First-principles data

Compound	System	Theory	Remark	log10 of the uptake rate on TiN(100) over that on SiO2 at 250 °C	log10 of the uptake rate on TiN(100) over that on SiO2 at 400 °C	log10 of the uptake rate on TiN(100) over that on SiO2 at 550 °C
clean TiN(100) versus amorphous SiO2 with a surface OH density of 4.1 per nm²	initial uptake of MoCl5 after the inhibitor trimethoxy(propyl)silane (100 Pa; a full layer wherever it stays), p_precursor = 10 Pa	transition-state theory on optB88-vdW//r2SCAN+rVV10 (no better than guessing on published processes)	r2SCAN+rVV10 missed its lab check on sticking probabilities; first steps on ideal surfaces, not a film's selectivity; one patch of a glass that a learned potential made; the slab has a lower form; this approach missed its lab check on selectivity; uptake on SiO2 may be too low; uptake on TiN(100) may be too high	21.3	17.6	1.0